{"formula": "CoS", "sg": "P63/mmc", "case": "at 7.5 GPa", "xc": "GGA-PBE", "calculated bandgap [eV]": 0.0}